Computed values

Crystal, Space group, Case, Method, Lattice constant a [Å], Lattice constant b [Å], Lattice constant c [Å], Mean distance from the doped site to its 3 nearest neighbours [Å], Change in volume per atom [%]
ordered W₀.₅Mo₀.₅S₁.₇₅Te₀.₂₅, Pm, "Br at the Te position (BrTe), site fraction 1/4", r2SCAN+D3(BJ), 5.534, 3.207, 12.68, 2.619, -0.963